Calculated properties

According to r2SCAN+rVV10, C7H14ClNO6 (P-1) has a C 2p orbital occupancy per atom of 2.6, an occupied C 2p band center relative to the valence band maximum of -5.04 eV, a H 1s orbital occupancy per atom of 0.6, an occupied H 1s band center relative to the valence band maximum of -5.07 eV, an O 2p orbital occupancy per atom of 4.6 and an occupied O 2p band center relative to the valence band maximum of -3.84 eV. According to r2SCAN, intermetallic Sr2Pd3Cu (P63/mmc) has a volume-normalised absorption cross-section of a small spherical particle in water over 400–700 nm of 19 μm²/μm³ and a volume-normalised absorption cross-section of a small spherical particle in water over 700–1350 nm of 5.7 μm²/μm³.